Simulation summary

With PBE+D3, we obtain for monoclinic Ag$_5$CuSn$_2$ (Pm) (ε_[001] = -2.4%, uniaxial) a calculated bandgap of 0.0 eV.
With PBE, we obtain for orthorhombic TiMoGe$_2$Si$_2$ (F222) a calculated bandgap of 0.0 eV.
With HSE06, we obtain for rhombohedral MgSnCSe (R3m) a calculated bandgap of 0.2 eV.
With PBE, we obtain for monoclinic HfWO$_5$ (Pm) a calculated bandgap of 0.7 eV.